We ran PBE+SOC on a freestanding sheet of indium monosulfide (uniaxial strain of +1.5% in the sheet plane, transverse to the shortest primitive vector) and found that its electron effective mass m* is 0.24 m0. We ran GGA-PBE on ScBi<sub>2</sub>AlO<sub>6</sub> in No. 146 ((0001)-plane biaxial strain: +3%, cell clamped out of plane) and found that its electron effective mass m* is 0.52 m0. When M'-lutetium tantalate in No. 13 (uniaxial strain ε = -1% along [010]) is calculated with GGA-PBE, the electron effective mass m* is 1.94 m0. When Pb<sub>2</sub>TiSnO<sub>6</sub> in No. 99 is calculated with LDA+U, the electron effective mass m* is 0.40 m0. We ran GGA-PBEsol on Cd<sub>3</sub>In<sub>2</sub>GeO<sub>8</sub> in No. 8 (remark: doubtful: the gap is so narrow that the bands may be inverted) and found that its electron effective mass m* is 0.14 m0. We ran GLLB-SC on SnGeSi<sub>2</sub>O<sub>8</sub> in No. 143 (biaxial ε<sub>∥</sub> = +1.6%, (0001) plane) and found that its electron effective mass m* is 0.75 m0. When zinc silicon nitride in No. 156 is calculated with GGA-PBEsol, the electron effective mass m* is 0.23 m0. We ran DFT-LDA on Y3Sc2GaN6 in Cm and found that its electron effective mass m* is 0.22 m0. When yttrium orthoaluminate in No. 9 is calculated with BLYP, the electron effective mass m* is 0.51 m0. We ran rVV10 on GeInSb<sub>3</sub>S<sub>7</sub> in No. 156 (lattice fixed to that of GeBiSb<sub>3</sub>S<sub>7</sub>) and found that its electron effective mass m* is 0.24 m0. We ran WC on cubic barium titanium oxide and found that its electron effective mass m* is 0.58 m0. Experiment gives BaTiO3 (P4mm) an electron mass of 6.5 m_e (n-type). When InGaAlP<sub>3</sub> in No. 186 is calculated with DFT-LDA, the electron effective mass m* is 0.12 m0. We ran GGA-PBEsol on NiO in R-3m (-1% uniaxial strain along [11-20]) (remark: doubtful) and found that its electron effective mass m* is 0.90 m0. We ran r²SCAN on LaMnBiO in P4/nmm (at 4 GPa) and found that its electron effective mass m* is 2.90 m0. We ran GLLB-SC on PbCdS<sub>2</sub> in No. 156 (under 4 GPa) and found that its electron effective mass m* is 0.44 m0. We ran GGA-PBEsol on AlB3N2P2 in P3m1 and found that its electron effective mass m* is 0.41 m0.